First-principles data

LDA run on wolframite-type MgWO4 in P2/c, tungsten-site lutetium, 1 in 8 finished: net spin magnetic moment per cell = 3 μB, highest spin magnetic moment among all atomic sites = 0.541 μB
PBEsol run on MgCd2SSe2 in Cm, Bi substituting for Se (site 4 of 4), 1 in 12 finished: net spin magnetic moment per cell = 1 μB, highest spin magnetic moment among all atomic sites = 0.260 μB
OFR2 run on BaSi4O9 in P-6c2, W substituting for Si (4-fold site), 1 in 8 finished: net spin magnetic moment per cell = 2 μB, highest spin magnetic moment among all atomic sites = 1.508 μB
AM05 run on ScNbO4 in Pnc2, niobium-site hafnium, 1 in 4 finished: net spin magnetic moment per cell = 0.999 μB, highest spin magnetic moment among all atomic sites = 0.180 μB
PBEsol run on LiLa2FeO6 in R-3, oxygen-site sulfur, 8.33% S (remark: not the ground state) finished: net spin magnetic moment per cell = 6 μB, highest spin magnetic moment among all atomic sites = 2.200 μB
rVV10 run on Co2S25 in P1, far pair finished: net spin magnetic moment per cell = 2 μB, highest spin magnetic moment among all atomic sites = 1.475 μB
PBEsol run on LaSF in P-6m2, fluorine-site selenium, 1 in 18 finished: net spin magnetic moment per cell = 1 μB, highest spin magnetic moment among all atomic sites = 0.306 μB
r2SCAN run on La3Mn2Sb3O14 in R-3m, Ga substituting for Mn (8-fold site), 1 in 4 finished: net spin magnetic moment per cell = 15.93 μB, highest spin magnetic moment among all atomic sites = 4.396 μB
PBEsol run on Rb2CrF5 in P4/mmm, fluorine-site oxygen (2-fold site), 1 in 20 finished: net spin magnetic moment per cell = 1 μB, highest spin magnetic moment among all atomic sites = 2.458 μB
r2SCAN+rVV10 run on RhFeNi2O6 in R3, rhodium-site palladium, 1 in 4 finished: net spin magnetic moment per cell = 29 μB, highest spin magnetic moment among all atomic sites = 3.876 μB
PBEsol run on HgZn3S4 in Pmn2_1, zinc-site copper (site 1 of 2), 1 in 12 (remark: doubtful) finished: net spin magnetic moment per cell = 0.155 μB, highest spin magnetic moment among all atomic sites = 0.046 μB
r2SCAN run on Zr2Sn2S3Se5 in P3m1, neutral Sn-on-Se antisite (site 5 of 5), 36-atom cell (remark: doubtful: the moment doesn't fit the electron count, so bands are partly filled on this k-mesh) finished: net spin magnetic moment per cell = 2.125 μB, highest spin magnetic moment among all atomic sites = 0.720 μB
r2SCAN+rVV10 run on Ni2GeO4 in Fd-3m, Si substituting for Ni, 1 in 8 finished: net spin magnetic moment per cell = 14 μB, highest spin magnetic moment among all atomic sites = 1.663 μB
r2SCAN+rVV10 run on cubic antiperovskite Ca3GeO, calcium-site zirconium, 1 in 21 finished: net spin magnetic moment per cell = 1.926 μB, highest spin magnetic moment among all atomic sites = 0.809 μB
SCAN run on Ca2SnO4 in Imma, tin-site gallium, 1 in 4 finished: net spin magnetic moment per cell = 0.916 μB, highest spin magnetic moment among all atomic sites = 0.142 μB
optB88-vdW run on BaSrGa4O8 in Imm2, gallium-site zinc, 1 in 8 finished: net spin magnetic moment per cell = 1 μB, highest spin magnetic moment among all atomic sites = 0.337 μB